Calculations on interstitial Se in Pt9Zn2Sb (P4/mmm) with r²SCAN yield a volume that one added Se atom takes up of 27.3 Å³ and a change of the cell's net moment with one Se atom added of 0.00 μB.